DFT results

| crystal | space group | system | functional | average Si–N bond length over 3 bonds to the defect Si [Å] |
|---|---|---|---|---|
| wurtzite AlN | P63mc | S on N's site next to Si on Al's site, charge 0, C1 but nearly Cs symmetry | HSE06 at r2SCAN's lattice | 1.812 |